Computed values

We ran r2SCAN meta-GGA on Na interstitial at the perfect screw dislocation in cubic Si (elemental silicon) in Fd-3m (Burgers vector 1/2⟨110⟩, line along ⟨110⟩, core structure: glide set, reconstructed with a double period, one defect per 15.4 Å of line) and found that its nearest-neighbour distance of Na in the bulk, charge state +1 is 2.51 Å and its Lowdin charge of Na, bulk defect in charge state +1 is 0.76 e.